PET-OMAD-S (machine-learned potential) gives Be3ZnS2Se2 in R3m (-3% (0001) biaxial strain) an energy relative to the unstrained cell of 16.96 meV/atom and a mean in-plane stress, positive in tension of -5.572 GPa.
r²SCAN+D3(BJ)+SOC gives Cu2ScAlSe4 in I-42m (+1.5% (001) biaxial strain) an energy relative to the unstrained cell of 2.203 meV/atom and a mean in-plane stress, positive in tension of 1.041 GPa.